Calculated properties

Calculations on B substituting for O in MgO2 [Pa-3] (6.25% B) with DFT (r2SCAN) yield a net spin moment of the cell of 1 μB and a largest spin moment on one atom of 0.124 μB. Calculations on In₂Pd [I4/mcm, #140] with optB88-vdW yield a density of states within about 0.4 eV of the Fermi level of 0.414 states/eV per atom. Calculations on the AgRh₂Sr₆ (112̄0) surface [P3̄1m, #162] (7.4 Å thick film) with hybrid DFT (HSE06) (remark: doubtful: it includes the strain energy of another functional's geometry) yield a surface energy of 0.48 J/m2. Calculations on a Cᵢ (q = 0) center in Nb₄BaLi₃O₁₂ [Im3̄, #204] (40 atoms per supercell) with DFT (r2SCAN) yield a largest shift of a host atom of 1.239 Å.